Computed values

In(OH)2F·H2O [P21, #4] | r²SCAN+rVV10 | net magnetic moment 0.00 μB/atom
ZrTi2Co4Sn [I4/mmm, #139] | r2SCAN meta-GGA | net magnetic moment 0.50 μB/atom
RbPaSe3 [Pm-3m, #221] | r²SCAN+rVV10 | net magnetic moment 0.00 μB/atom
Cs2RbInCl6 [P1, #1] | r²SCAN+rVV10 | net magnetic moment 0.00 μB/atom
Ga2Te5 [I4/m, #87] | r2SCAN meta-GGA | net magnetic moment 0.00 μB/atom
Cs2AcBr5 [C2/c, #15] | r²SCAN+rVV10 | net magnetic moment 0.00 μB/atom
Mg(OH)2 [P41212] | r²SCAN+D3 | net magnetic moment 0.00 μB/atom
Bi2CuCoO6 [R3] | r²SCAN+rVV10 | net magnetic moment 0.20 μB/atom